First-principles data

[r2SCAN+SOC] Al2TaTi in P2/m: theoretical E_gap = 0.00 eV
[PBEsol] Al2GaAs2Sb in I-4m2 (remark: doubtful): static relative permittivity = 14.1
[BLYP] alpha-Ga2O3 in R-3c, -1.2% biaxial strain in the (10-10) plane: theoretical E_gap = 1.90 eV; vs measured: unstrained Ga2O3 (α, corundum, R-3c): band gap = 5.1 eV
[PBEsol] ZrTa2AlC2 in P63/mmc: volume = 13.7 Å^3/atom
[WC] ordered Cd0.5Zn0.5Rh in Fm-3m: D(E) averaged from about 0.2 eV below to about 0.2 eV above EF = 0.885 states/eV per atom
[r2SCAN] Al2La3 in Immm: volume = 29.2 Å^3/atom
[r2SCAN+D3(BJ)] MgBaB2O5 in C2, -0.5% isotropic strain within the (100) plane: volume = 12.8 Å^3/atom
[HISS] SrRhGa in P4/nmm: bulk modulus = 39 GPa
[PBEsol] NbAlPb2O6 in Fm-3m: enthalpy of formation = -2.21 eV/atom
[r2SCAN] NbMg4PN6 in Cm: enthalpy of formation = -1.13 eV/atom
[LAK] FeLiF6 in R-3, keeping the LiOsF6 lattice: highest spin magnetic moment among all atomic sites = 2.564 μ_B
[PBEsol+U] Ti3GeO8 in Pmmm: volume = 10.2 Å^3/atom
[MACE-MPA-0 (machine-learned potential)] Ta6CSb in R-3: enthalpy of formation = -0.11 eV/atom
[WC] Hf2TiB6 in P6/mmm: enthalpy of formation = -1.05 eV/atom
[PET-MAD-S 1.6 (machine-learned potential)] ordered Ti1.5Zr1.5Au in R32: bulk modulus = 119 GPa
[HSE06] HgGeSb2 in R-3m: bulk modulus = 61 GPa
[HSE06] BaC2 in C2/c: theoretical smallest valence-to-conduction band gap at the same k-point = 3.590 eV
[PBEsol+D3(BJ)] NaKSb2O4 in C2 (remark: doubtful: it includes the strain energy of another functional's geometry): enthalpy of formation = -1.61 eV/atom
[r2SCAN] SnSi4 in R-3m, on the lattice of GeSi4: mean distance to the closest neighbouring atom = 2.322 angstrom, Sn-site bond length averaged over the 4 nearest neighbours = 2.460 angstrom
[r2SCAN] ordered Ta0.5Nb0.5Cr2 in F-43m, keeping the HfNbCr4 lattice (remark: without LO-TO splitting): ω_max(Γ) = 386 1/cm
[r2SCAN+D3(BJ)] LaFCl2 in P6_3/mmc (remark: without LO-TO splitting): ω_max(Γ) = 339 1/cm
[DD-PBE0] BiSc2Sb5S12 in P1: theoretical E_gap = 2.25 eV
[HSE06] AlCoIrTa in P4mm: D(E) averaged from about 0.2 eV below to about 0.2 eV above EF = 0.439 states/eV per atom, ⟨vF⟩ = 6.339 10⁵ m/s
[WC] AlPdTi in P6_3/mmc, +1% isotropic strain within the (0001) plane: theoretical E_gap = 0.00 eV